Computed values

| Crystal | Symmetry | Case | Theory | Magnetic moment [Bohr magnetons per atom] |
|---|---|---|---|---|
| GaCoF6 | R-3 | -0.75% uniaxial strain along [0001] | HSE06 hybrid DFT | 0.50 |